GaP, platinum replacing gallium (PtGa), in its lowest form at each charge by HSE06 (remark: the spin is unsure; it may have changed its form; not checked against measurements) => thermodynamic transition level (+1/0) relative to the valence band maximum, uniaxial stress along [110] giving +1% strain, energetically preferred orientation 0.359 eV